{"formula": "ordered In0.5Ga0.5As0.5Sb0.5", "sg": "Cm, monoclinic", "xc": "PBE+D3", "remark": "doubtful: it includes the strain energy of another functional's geometry", "enthalpy of formation [eV per atom]": -0.2}
{"formula": "CsBaI3", "sg": "Pnma", "xc": "PET-MAD-S 1.6 (machine-learned potential)", "remark": "doubtful: a label or description may not fit the structure that was computed", "enthalpy of formation [eV per atom]": -2.1}
{"formula": "ordered In0.5Al0.5P0.75As0.25", "sg": "Pmm2, orthorhombic", "xc": "DFT-PBE", "enthalpy of formation [eV per atom]": -0.4}
{"formula": "Rb5Ca2As3", "sg": "I4/mmm, tetragonal", "xc": "DFT (r2SCAN)", "enthalpy of formation [eV per atom]": -0.7}
{"formula": "ordered Ge0.5SiSn0.5C", "sg": "P3m1, trigonal", "xc": "r2SCAN+D3(BJ)-ATM", "enthalpy of formation [eV per atom]": 0.4}
{"formula": "Mn3Al", "sg": "Fm-3m, cubic", "xc": "DFT-PBE", "remark": "not the ground state; doubtful: the run may have ended in a false, metastable or unconverged electronic or spin state", "enthalpy of formation [eV per atom]": -0.1}
{"formula": "palladium diselenide", "sg": "Pa-3, cubic", "xc": "RPBE", "remark": "doubtful: it includes the strain energy of another functional's geometry", "enthalpy of formation [eV per atom]": -0.2}
{"formula": "ordered Mg0.25Zn0.75O", "sg": "Pm-3m, cubic", "xc": "DFT-PBEsol", "enthalpy of formation [eV per atom]": -1.7}